First-principles data

| Compound | Space group | Case | Theory | Remark | Result |
|---|---|---|---|---|---|
| zirconium disilicide | Cmcm | sulfur diffusing interstitially, at rest S takes a site of Si and pushes that atom out, in the slowest direction, along [010] | RPBE + harmonic transition-state theory on rescaled r2SCAN geometries and vibrations | not checked against measurements; one saddle of the network is mostly a move of host atoms, with an assumed prefactor; most of the impurity would be trapped at vacancies, so a measured diffusivity would be lower | log10 diffusivity (m²/s, T = 100 °C) -34.8; log10 diffusivity (m²/s, T = 400 °C) -22.3; log10 diffusivity (m²/s, T = 800 °C) -16.6; diffusion Ea (local Arrhenius slope, 400 °C) 2.07 eV; log₁₀ of the diffusivity prefactor in m²/s at 400 °C -6.8 |
| tungsten mononitride | Pm-3m | helium diffusing interstitially | PBEsol + harmonic transition-state theory on rescaled r2SCAN geometries and vibrations | not checked against measurements; one saddle of the network is mostly a move of host atoms, with an assumed prefactor; a lower path may have been missed | log10 diffusivity (m²/s, T = 100 °C) -75.9; log10 diffusivity (m²/s, T = 400 °C) -44.6; log10 diffusivity (m²/s, T = 800 °C) -30.0; diffusion Ea (local Arrhenius slope, 400 °C) 5.21 eV; log₁₀ of the diffusivity prefactor in m²/s at 400 °C -5.5 |
| molybdenum disilicide | I4/mmm | fluorine diffusing interstitially, in the fastest direction, within the (001) plane | r2SCAN+rVV10 + harmonic transition-state theory on rescaled r2SCAN geometries and vibrations | not checked against measurements; most of the impurity would be trapped at vacancies, so a measured diffusivity would be lower | log10 diffusivity (m²/s, T = 100 °C) -13.5; log10 diffusivity (m²/s, T = 400 °C) -10.4; log10 diffusivity (m²/s, T = 800 °C) -9.0; diffusion Ea (local Arrhenius slope, 400 °C) 0.52 eV; log₁₀ of the diffusivity prefactor in m²/s at 400 °C -6.5 |
| added bromine atom in amorphous TiSi | - | mean over cells, no tunneling | r2SCAN + harmonic transition-state theory | not checked against measurements; a site's energy may be too low, if the glass itself settled; a most stable site has a host atom moved to another place, and a lower one may have been missed; a saddle's energy may be too low, if the glass itself settled; an unconverged hop may be higher; the chain of hops may not join up in DFT; mostly host atoms move at a saddle, so the prefactor is poor; for H in metallic glasses such barriers are mostly above the measured ones; a learned potential made the glass; may be off by several orders of magnitude | base-10 logarithm of the diffusivity in m²/s at 25 °C -58.9; base-10 logarithm of the diffusivity in m²/s at 100 °C -48.5; base-10 logarithm of the diffusivity in m²/s at 400 °C -30.0 |
| pentatitanium trisilicide | P63/mcm | bromine diffusing interstitially, in the slowest direction, within the (001) plane | RPBE + harmonic transition-state theory on rescaled r2SCAN geometries and vibrations | not checked against measurements; one saddle of the network is mostly a move of host atoms, with an assumed prefactor | log10 diffusivity (m²/s, T = 100 °C) -88.1; log10 diffusivity (m²/s, T = 400 °C) -51.1; log10 diffusivity (m²/s, T = 800 °C) -33.9; diffusion Ea (local Arrhenius slope, 400 °C) 6.15 eV; log₁₀ of the diffusivity prefactor in m²/s at 400 °C -5.1 |
| tantalum nitride | P-62m | argon diffusing interstitially, on the way Ar takes a site of N and pushes that atom out, in the fastest direction, along [001] | PBEsol + harmonic transition-state theory on rescaled r2SCAN geometries and vibrations | not checked against measurements; the small cell strains the interstitial, raising its energy; the small cell strains the saddle, raising its energy; one saddle of the network is mostly a move of host atoms, with an assumed prefactor; a lower path may have been missed; most of the impurity would be trapped at vacancies, so a measured diffusivity would be lower | log10 diffusivity (m²/s, T = 100 °C) -48.2; log10 diffusivity (m²/s, T = 400 °C) -29.2; log10 diffusivity (m²/s, T = 800 °C) -20.4; diffusion Ea (local Arrhenius slope, 400 °C) 3.17 eV; log₁₀ of the diffusivity prefactor in m²/s at 400 °C -5.5 |
| added hydrogen atom in amorphous Ru80P20 | - | mean over cells, no tunneling | RPBE + harmonic transition-state theory on rescaled r2SCAN geometries and vibrations | the same calculation in r2SCAN missed its lab check on diffusion barriers; for H in metallic glasses such barriers are mostly above the measured ones; a learned potential made the glass; may be off by several orders of magnitude | base-10 logarithm of the diffusivity in m²/s at 25 °C -17.4; base-10 logarithm of the diffusivity in m²/s at 100 °C -15.2; base-10 logarithm of the diffusivity in m²/s at 400 °C -11.4 |
| molybdenum mononitride | Pnma | boron diffusing interstitially, at rest B takes a site of N and pushes that atom out, in the fastest direction, along [001] | r2SCAN+rVV10 + harmonic transition-state theory on rescaled r2SCAN geometries and vibrations | not checked against measurements; most of the impurity would be trapped at vacancies, so a measured diffusivity would be lower | log10 diffusivity (m²/s, T = 100 °C) -22.0; log10 diffusivity (m²/s, T = 400 °C) -15.0; log10 diffusivity (m²/s, T = 800 °C) -11.8; diffusion Ea (local Arrhenius slope, 400 °C) 1.16 eV; log₁₀ of the diffusivity prefactor in m²/s at 400 °C -6.3 |